| Crystal | Method | Os-C internuclear distance to the outgoing ligand in the undissociated reactant [angstrom] | Total Mayer-Wiberg bond order to the leaving ligand | Relaxed force constant of the dissociating bond [N/m] | Bader charge of the leaving ligand in the reactant [e] | ΔE_elec for dissociation into unrelaxed fragments [kJ mol⁻¹] |
|---|---|---|---|---|---|---|
| gas-phase reaction Os(CO)5 → Os(CO)4 + CO | PBE0-D3(BJ) | 1.952 | 0.83 | 305 | -0.14 | 275 |